When TlCdF3 (R-3c, #167) is calculated with HSE06, the calculated least direct gap is 5.22 eV and the density is 7.12 g/cm³. Experiment gives TlCdF3 (perovskite (cubic), Pm-3m) a density of 7.309 g/cm³ (298 K, X-ray). When Be2AuCrO4 (R-3m, #166) is calculated with r²SCAN+U, the formation energy is -2.3 eV per atom.